DFT results

## orthorhombic cobalt aluminum germanide CoAlGe in Pnma, orthorhombic
PET-OMat-S (machine-learned potential) results
atomic volume: 15 Å³ per atom

## Hf2CrZn in P4/mmm
MACE-MPA-0 (machine-learned potential) results
atomic volume: 18 Å³ per atom